Task: estimate the r2SCAN meta-GGA result for BaV2As2O11 [R-3m].
Answer: electron effective mass m* 0.78 mₑ

Task: estimate the DFT-LDA result for LiTaOsPb [F-43m].
Answer: electron effective mass m* 0.46 mₑ